First-principles data

PBEsol ΔSCF on HSE06+D3(BJ) geometries run on single-layer WS2 with an amorphous HfO2 overlayer, Hf atom (bonded to 6 O at 2.02 to 2.46 Å; 2.1 Å from the defect's centre; 2.0 Å into the amorphous HfO2 from the interface) at an O dangling bond (backed by one Hf) (charge -1; 2.0 Å into the amorphous HfO2 from the interface) in a stack (remark: atoms' shifts narrowly missed their lab check; one small model of the interface; the frozen core made Hf's shifts 21% too large in test molecules) finished: Hf 4f core-level shift relative to the same atom in the defect-free structure = -0.18 eV, Hf 4f initial-state shift referenced to the same atom without the defect = -0.15 eV, final-state component of the Hf 4f CLS vs. the same atom in the defect-free cell = -0.03 eV
HSE06 ΔSCF run on interface model of monoclinic HfO2(001) on a-SiO2, Hf atom (bonded to 6 O at 1.95 to 2.33 Å; 2.2 Å from the defect's centre; 1.1 Å into the monoclinic HfO2 from the interface) at an O vacancy (charge +1; spin moment 1 μB; 0.8 Å into the monoclinic HfO2 from the interface) in a stack (remark: atoms' shifts narrowly missed their lab check; one small model of the interface; the mean of any spin-split line; includes a move of the unpaired electrons, which photoemission may not show; the frozen core made Hf's shifts 21% too large in test molecules) finished: Hf 4f core-electron binding energy (CEBE) minus its mean inside the monoclinic HfO2 without the defect = -0.03 eV
HSE06 ΔSCF on HSE06+D3(BJ) geometries run on single-layer WSe2 with an amorphous HfO2 overlayer, Hf atom (bonded to 7 O at 2.02 to 2.29 Å; 2.1 Å from the defect's centre; 2.3 Å into the amorphous HfO2 from the interface) at an O dangling bond (backed by one Hf) (charge +1; 0.3 Å into the amorphous HfO2 from the interface) in a stack (remark: atoms' shifts narrowly missed their lab check; one small model of the interface; includes a wider rearrangement of the stack; atoms move off their sites; the frozen core made Hf's shifts 21% too large in test molecules) finished: Hf 4f core-level shift relative to the same atom in the defect-free structure = 0.81 eV
PBEsol ΔSCF on r2SCAN geometries run on 2H-aluminium nitride, germanium at the aluminum position complexed with hafnium at the aluminum position (GeAl–HfAl), charge 0, atom: Hf with 4 N at 2.00 to 2.11 Å, part of the defect (remark: such values missed their lab check, which had only other elements; the frozen core may make Hf's shifts 10 to 20% too large) finished: Hf 4f XPS chemical shift vs. Hf on the Al site (q = +1) = -0.92 eV
HSE06 ΔSCF run on amorphous HfO2 on an amorphous In3GaZn2O8 substrate, Hf atom (bonded to 5 O at 1.96 to 2.07 Å; 2.3 Å from the defect's centre; 2.1 Å into the amorphous HfO2 from the interface) at an O vacancy with added 2 H (charge +4; at the interface) in a stack (remark: atoms' shifts narrowly missed their lab check; one small model of the interface; includes a wider rearrangement of the stack; the passivant doesn't stay bonded at the defect; the frozen core made Hf's shifts 21% too large in test molecules) finished: core-level shift (CLS) of Hf 4f from its mean binding energy inside the pristine (defect-free) amorphous HfO2 = 1.04 eV
PBEsol ΔSCF on r2SCAN geometries run on (001)-oriented monoclinic HfO2 between two (111)-oriented TiN electrodes, Hf atom (bonded to 4 O at 2.02 to 2.22 Å and 1 Ti at 3.09 Å; 1.8 Å from the defect's centre; 2.5 Å into the monoclinic HfO2(001) from the electrode's outer plane) at an O vacancy (0.9 Å outside the electrode's outer plane) in a stack (remark: atoms' shifts narrowly missed their lab check; one small model of the interface; without the defect, a final state screened by an electron from the metal, up to 1 eV under the poorly screened one; the frozen core made Hf's shifts 21% too large in test molecules) finished: Hf 4f core-level shift relative to the same atom in the defect-free structure = 0.08 eV, Hf 4f initial-state shift referenced to the same atom without the defect = 0.21 eV, final-state component of the Hf 4f CLS vs. the same atom in the defect-free cell = -0.13 eV
HSE06 ΔSCF run on o-phase Hf0.5Zr0.5O2(100) on an amorphous SiO2 layer, Hf atom (bonded to 1 H at 1.90 Å and 7 O at 2.02 to 2.54 Å; bonded to the added H; 0.8 Å into the orthorhombic Hf0.5Zr0.5O2 from the interface) at an O vacancy with added 2 H (charge 0; 0.9 Å into the orthorhombic Hf0.5Zr0.5O2 from the interface) in a stack (remark: atoms' shifts narrowly missed their lab check; one small model of the interface; the alloy is an ordered stand-in; the frozen core made Hf's shifts 21% too large in test molecules) finished: ΔEB(Hf 4f) relative to the mean defect-free o-Hf0.5Zr0.5O2 line = 0.32 eV
HSE06 ΔSCF on r2SCAN geometries run on beta-Si3N4 (P63/m), B on Si's site next to Hf on Si's site, charge -1, atom: Hf with 5 N at 1.97 to 2.60 Å, part of the defect (remark: such values missed their lab check, which had only other elements; the frozen core may make Hf's shifts 10 to 20% too large) finished: Hf 4f XPS chemical shift vs. Hf on the Si site (q = 0) = -0.58 eV
PBEsol ΔSCF on HSE06+D3(BJ) geometries run on single-layer MoS2 with an amorphous HfO2 overlayer, Hf atom (bonded to 5 O at 1.94 to 2.55 Å and 1 S at 2.92 Å; 2.0 Å from the defect's centre; 1.4 Å into the amorphous HfO2 from the interface) at an O dangling bond (backed by two Hf) (charge -1; 1.2 Å into the amorphous HfO2 from the interface) in a stack (remark: atoms' shifts narrowly missed their lab check; one small model of the interface; the frozen core made Hf's shifts 21% too large in test molecules) finished: Hf 4f core-level shift relative to the same atom in the defect-free structure = -0.63 eV, Hf 4f initial-state shift referenced to the same atom without the defect = -0.62 eV, final-state component of the Hf 4f CLS vs. the same atom in the defect-free cell = -0.01 eV
r2SCAN ΔSCF on HSE06 geometries run on amorphous HfO2 on an amorphous In2O3 substrate, Hf atom (bonded to 6 O at 2.02 to 2.23 Å; 3.3 Å from the defect's centre; 0.6 Å into the amorphous HfO2 from the interface) at an O vacancy with added N (charge +5; 1.6 Å into the amorphous In2O3 from the interface) in a stack (remark: atoms' shifts narrowly missed their lab check; one small model of the interface; includes a wider rearrangement of the stack; atoms move off their sites; the frozen core made Hf's shifts 21% too large in test molecules) finished: core-level shift (CLS) of Hf 4f from its mean binding energy inside the pristine (defect-free) amorphous HfO2 = 0.52 eV
PBEsol ΔSCF on r2SCAN geometries run on hexagonal lanthanum(III) oxide (P-3m1), hafnium at the lanthanum position complexed with hydrogen in an interstitial position (Hf_La–H_i), charge 0, on the O site with 4 La at 2.37 to 2.45 Å, atom: Hf with 6 O at 2.09 to 2.18 Å, part of the defect (remark: such values missed their lab check, which had only other elements; the frozen core may make Hf's shifts 10 to 20% too large) finished: Hf 4f XPS chemical shift vs. Hf on the La site (q = +1) = -0.12 eV